| crystal | system | functional | remark | result |
|---|---|---|---|---|
| clean (110) facet of W | reaction Hf(OiPr)4 → Hf(OiPr)3* + OiPr* (Hf(OiPr)4 = tetraisopropoxohafnium) at a full inhibitor layer of butanethiol (bound by BuSH → C4H9S* + ½ H2; 6.1 per nm²), less one molecule per cell,, 1.48 nm² periodic slab model | optB88-vdW//r2SCAN+rVV10 | not checked against measurements; from a constrained structure, not a true saddle; the reference layer relaxed to a lower form | apparent activation energy relative to the separated reactants 4.62 eV; E$_{TS}$ − E$_{IS}$, with the adsorbed state as initial state (IS) 5.67 eV; transition-state energy difference between the inhibited and uninhibited surfaces (inhibited − uninhibited, each at its best site) 7.67 eV |
| amorphous HfO$_2$ with 6.7 OH per 100 Å² of surface | reaction O-[C3H9Si]* + InCp → O-In* + [C3H9Si]C5H5 (InCp = (cyclopentadienyl)indium) at a full inhibitor layer of (dimethylamino)trimethylsilane (bound by SiMe3(NMe2) + H* → SiC3H9* + C2H7N; 2.5 per nm²), less one molecule per cell,, 1.19 nm² periodic slab model | optB88-vdW//r2SCAN+rVV10 | not checked against measurements; one patch of a glass that a learned potential made | apparent activation energy relative to the separated reactants 1.77 eV; E$_{TS}$ − E$_{IS}$, with the adsorbed state as initial state (IS) 2.63 eV; reaction energy before product desorption, relative to the separated reactants 0.75 eV; ΔE$_r$ for non-interacting reactants going to non-interacting products 1.45 eV |
| non-crystalline Si$_3$N$_4$ with 4.3 surface NH$_2$ and 4.3 surface NH per square nanometer | reaction C11H19O2* + H2O → Hthd + OH* at a full inhibitor layer of 2,2,6,6-tetramethyl-3,5-heptanedione (enol) (bound by Hthd + NH2* → C11H19O2* + NH3; 1.7 per nm²), 1.16 nm² periodic slab model | rev-vdW-DF2//r2SCAN+rVV10 | r2SCAN+rVV10 missed its lab check on layers' densities and losses; its edge-sharing tetrahedra may be unusually reactive; one patch of a glass that a learned potential made; the slab has a lower form | apparent activation energy relative to the separated reactants 0.53 eV; ΔE$_r$ for non-interacting reactants going to non-interacting products 0.02 eV |
| bare Cu(111) | reaction Ru(EtCp)2 → C14H17Ru* + H* (by C-H scission; Ru(EtCp)2 = bis(ethylcyclopentadienyl)ruthenium) at a full inhibitor layer of (dimethylamino)dimethyl(octyl)silane (bound by SiMe2(nOct)(NMe2) → SiC12H28N* + ½ H2; 1.3 per nm²), 1.48 nm² cell | r2SCAN+rVV10 | not checked against measurements; an unconfirmed saddle; the inhibitors move aside, over an unknown barrier | apparent activation energy relative to the separated reactants 1.04 eV; E$_{TS}$ − E$_{IS}$, with the adsorbed state as initial state (IS) 1.79 eV; transition-state energy difference between the inhibited and uninhibited surfaces (inhibited − uninhibited, each at its best site) 1.08 eV |